Simulation summary

Experiment gives HfB2 (P6/mmm) a density of 11.2 g/cm³ (AlB2 type, X-ray density) and a cohesive energy of 494 kcal/mol (derived from formation enthalpy at 298 K).
Task: estimate the r2SCAN+rVV10 result for AlB2-type HfB2 (space group P6/mmm).
Answer: density ρ 11.27 g/cm3, energy above the convex hull of competing phases -276 meV atom⁻¹, cohesive energy 7.53 eV/atom and DOS(E_F) 0.09 per eV per atom